Computed values

Mg4AlGa3As4O4 (P1) | r2SCAN | mean electronic relative permittivity 7.061 | long-wavelength refractive index (mean over directions) 2.657